Computed values

product complex of the gas-phase oxygen transfer MoO2Br2 + CO → MoOBr2 + CO2, multiplicity: singlet
functional: ωB97X-D3(BJ)
remark: spin-contaminated
ΔS(298 K, 1 bar) relative to separated reactants: -111.5 J/(mol K)
r(O–O) for the extra bond between the two reactant fragments: 2.32 Å
bond order from Mayer analysis of the extra O···O contact between the two reacting species: 0.21
Hirshfeld fragment charge (first reactant): -0.28 e
magnitude of the net spin population on the first reactant's atoms: 0.00